DFT results

unsupported (001) nanosheet comprising 6 cationic layers of t-HfO2 (P42/nmc), indexed in a 3.6 × 3.6 × 5.2 Å basis, double-sided replacement of oxygen with NH, 1 per side per 25 Å² cell by HSE06 on r²SCAN+rVV10 geometries (remark: not checked against measurements) => ΔE_bulk of the parent phase relative to the m-phase (P21/c) 154.7 meV per cation
unsupported (100) nanosheet comprising 8 cationic layers of t-Hf0.5Zr0.5O2 (P42/nmc), indexed with a = 3.6 Å, b = 3.6 Å, c = 5.2 Å, alternating Hf/Zr layers, coverage of 1 H2O per 37 Å² surface cell on each side by one-shot HSE06 on r²SCAN+rVV10 orbitals and geometries (remark: not checked against measurements) => ΔE_bulk of the parent phase relative to the m-phase (P21/c) 125.5 meV per cation
unsupported 3-cation-layer ZrO2 (111) slab cleaved from the cubic Fm-3m phase, bare slab, symmetry preserved by LDA on r²SCAN+rVV10 geometries (remark: not checked against measurements) => ΔE_bulk of the parent phase relative to the m-phase (P21/c) 94.9 meV per cation